Simulation summary

TiN in Fm-3m, decohesion at a (100) layer of molybdenum atoms substituting for titanium, 1 Mo per 4 primitive 2D cells (2.79 nm⁻²), neutral cell, cleavage plane between layers 2.12 Å apart, both faces expose Ti and N | RPBE on rescaled r2SCAN geometries (remark: not checked against measurements) | change in the rigid work of separation per Mo atom (from the pure crystal's): 0.15 eV | peak traction (in rigid separation, estimated at r2SCAN's peak opening): 28.3 GPa | relative change in the peak traction (from the pure crystal's, estimated at r2SCAN's peak opening): 5.0 %
Rh in Fm-3m, decohesion at a (111) layer of molybdenum atoms substituting for rhodium, Γ_Mo = 4.0 nm⁻² (1 per 4 primitive 2D cells), cell charge q = 0, cleaved between atomic planes spaced by 2.19 Å | RPBE on rescaled r2SCAN geometries (remark: not checked against measurements; may be of another magnetic state) | change in the rigid work of separation per Mo atom (from the pure crystal's): 0.62 eV | peak traction (in rigid separation, estimated at r2SCAN's peak opening): 31.6 GPa | relative change in the peak traction (from the pure crystal's, estimated at r2SCAN's peak opening): 6.1 %